C5H4O4N2 [P21] by r²SCAN+rVV10 shifted to the HSE06 gap => onset of direct absorption at 1 per μm 2.93 eV, theoretical onset above band gap 0.11 eV, onset of direct absorption at 10 per μm 2.93 eV, direct absorption at 589 nm 0.00 per μm, efficiency of an ideal solar cell 0.5 μm thick by direct absorption 4.8 %
Fr2S2Zn [Ibam] by r²SCAN+rVV10 => shear modulus 8.0 GPa, Young's modulus 21.7 GPa, Poisson ratio 0.36, density 5.82 g/cm³, hydrostatic bulk modulus 24.4 GPa, universal anisotropy index 5.6
BCo2Ga2La [P4/mmm] by DFT-r2SCAN => mean interband ε2 from 800 to 2500 nm 26
NdPPd [P63/mmc] by DFT-HSE06 (remark: 4f levels left out) => theoretical band gap 0.00 eV